{"formula": "α-cristobalite SiO2(101) with 4.9 single silanols per nm²", "case": "band of the bend of OH bonded to Ru and Si (one mode per cell) at the reacting site before the step O-Ru(EtCp)* + N2H4 → O-Ru(NHNH2)* + EtCpH (earlier: Ru(EtCp)(dmpd) binds at O-H and loses dmpd as Hdmpd; dmpd = 2,4-dimethylpentadienyl), 1.6 nm² cell", "xc": "r2SCAN+rVV10", "remark": "such values missed their lab check in r2SCAN+rVV10", "harm. freq. [1/cm]": 969}